crystal	symmetry	theory	result
Ti2Cr	I4/mmm	r²SCAN	plasma frequency ω_p 2.94 eV; rms band velocity at the Fermi level 3.16 ×10⁵ m/s; ρ_0λ product 18.6 ×10⁻¹⁶ Ω m²; ħω_p,min 2.47 eV; maximum Drude plasma frequency 3.16 eV; resistivity scaling figure of merit ρλ for the best axis 16.3 ×10⁻¹⁶ Ω m²
AgGa2Te4	P-42m	r²SCAN+rVV10	plasma frequency ω_p 2.71 eV; rms band velocity at the Fermi level 4.44 ×10⁵ m/s; ρ_0λ product 31.0 ×10⁻¹⁶ Ω m²; ħω_p,min 1.28 eV; maximum Drude plasma frequency 3.19 eV; resistivity scaling figure of merit ρλ for the best axis 23.3 ×10⁻¹⁶ Ω m²
Y₄Sc₂Zn₃C₃	C2/c	r²SCAN	plasma frequency ω_p 1.88 eV; rms band velocity at the Fermi level 1.98 ×10⁵ m/s; ρ_0λ product 31.0 ×10⁻¹⁶ Ω m²; ħω_p,min 1.63 eV; maximum Drude plasma frequency 2.01 eV; resistivity scaling figure of merit ρλ for the best axis 27.8 ×10⁻¹⁶ Ω m²
Ca₃PdAg₂	P4/mmm	r²SCAN	plasma frequency ω_p 5.55 eV; rms band velocity at the Fermi level 7.10 ×10⁵ m/s; ρ_0λ product 12.9 ×10⁻¹⁶ Ω m²; ħω_p,min 5.40 eV; maximum Drude plasma frequency 5.62 eV; resistivity scaling figure of merit ρλ for the best axis 12.3 ×10⁻¹⁶ Ω m²
Sc₃Al₅	Cmcm	r²SCAN	plasma frequency ω_p 3.58 eV; rms band velocity at the Fermi level 4.25 ×10⁵ m/s; ρ_0λ product 17.2 ×10⁻¹⁶ Ω m²; ħω_p,min 3.19 eV; maximum Drude plasma frequency 3.91 eV; resistivity scaling figure of merit ρλ for the best axis 14.5 ×10⁻¹⁶ Ω m²
WRu₃	Pm-3m	r²SCAN	plasma frequency ω_p 7.58 eV; rms band velocity at the Fermi level 5.87 ×10⁵ m/s; ρ_0λ product 5.71 ×10⁻¹⁶ Ω m²
La2Pd6Ga	P-3m1	r²SCAN	plasma frequency ω_p 3.89 eV; rms band velocity at the Fermi level 6.68 ×10⁵ m/s; ρ_0λ product 22.1 ×10⁻¹⁶ Ω m²; ħω_p,min 3.36 eV; maximum Drude plasma frequency 4.77 eV; resistivity scaling figure of merit ρλ for the best axis 14.8 ×10⁻¹⁶ Ω m²
Mg₂AgIn₂	Amm2	r²SCAN	plasma frequency ω_p 7.77 eV; rms band velocity at the Fermi level 12.3 ×10⁵ m/s; ρ_0λ product 10.6 ×10⁻¹⁶ Ω m²; ħω_p,min 7.26 eV; maximum Drude plasma frequency 8.02 eV; resistivity scaling figure of merit ρλ for the best axis 9.98 ×10⁻¹⁶ Ω m²
TmAu	Cmcm	r²SCAN	plasma frequency ω_p 4.13 eV; rms band velocity at the Fermi level 4.73 ×10⁵ m/s; ρ_0λ product 14.7 ×10⁻¹⁶ Ω m²; ħω_p,min 3.78 eV; maximum Drude plasma frequency 4.39 eV; resistivity scaling figure of merit ρλ for the best axis 13.4 ×10⁻¹⁶ Ω m²
Hf4Zn3Al	Pmm2	r²SCAN	plasma frequency ω_p 4.32 eV; rms band velocity at the Fermi level 4.55 ×10⁵ m/s; ρ_0λ product 12.6 ×10⁻¹⁶ Ω m²; ħω_p,min 2.69 eV; maximum Drude plasma frequency 5.80 eV; resistivity scaling figure of merit ρλ for the best axis 7.28 ×10⁻¹⁶ Ω m²
CaMgPd₂	P4/mmm	r²SCAN	plasma frequency ω_p 5.55 eV; rms band velocity at the Fermi level 8.69 ×10⁵ m/s; ρ_0λ product 14.4 ×10⁻¹⁶ Ω m²; ħω_p,min 3.99 eV; maximum Drude plasma frequency 6.19 eV; resistivity scaling figure of merit ρλ for the best axis 11.9 ×10⁻¹⁶ Ω m²
TaW₃Mo₄	Immm	r²SCAN	plasma frequency ω_p 6.82 eV; rms band velocity at the Fermi level 8.14 ×10⁵ m/s; ρ_0λ product 9.16 ×10⁻¹⁶ Ω m²; ħω_p,min 6.40 eV; maximum Drude plasma frequency 7.20 eV; resistivity scaling figure of merit ρλ for the best axis 8.30 ×10⁻¹⁶ Ω m²